| Formula | Symmetry | Case | Method | Remark | Electron effective mass [m₀] |
|---|---|---|---|---|---|
| InS | - | freestanding sheet | vdW-DF-C09 | - | 0.24 |
| Mg2CoBr6 | P-31m | sheet, 2 layers | r²SCAN+rVV10 | - | 3.12 |
| Al8C2S3O5 | P1 | - | GGA-PBEsol | - | 0.36 |
| LaAt3 | Cmcm, No. 63 | - | r²SCAN+D3(BJ) | doubtful | 1.91 |
| TiSn3O8 | Immm, No. 71 | - | GGA-PBEsol | doubtful | 0.36 |
| FrTlCl3 | Fm-3m, No. 225 | - | r²SCAN+D4 | - | 0.31 |
| In4AlP5 | I-4m2, No. 119 | - | GGA-PBEsol | - | 0.08 |
| ScInN2 | Pmc21, No. 26 | - | LAK | - | 0.36 |
| InGa3Te2Se2 | Cm, No. 8 | freestanding sheet, 1 layer | rev-vdW-DF2 | - | 0.15 |
| BeMg2Te2Se | Cm, No. 8 | - | GGA-PBEsol | - | 0.22 |
| NaZn2GaO4 | I-42m, No. 121 | - | LDA | - | 0.24 |
| Sr3CaN2H2 | R-3m | - | HSE | - | 0.58 |
| Cu2LaSbO2SSe | Imm2, No. 44 | - | GGA-PBEsol | - | 0.37 |
| AsS2 | C2, No. 5 | freestanding sheet, 2 layers | HSE06+D3 | - | 1.04 |
| PbGe3STe2Se | Cm, No. 8 | - | r²SCAN | - | 0.22 |
| BiSbV2O8 | Pnc2, No. 30 | - | GGA-PBEsol | doubtful: two programs disagree under PBEsol | 1.95 |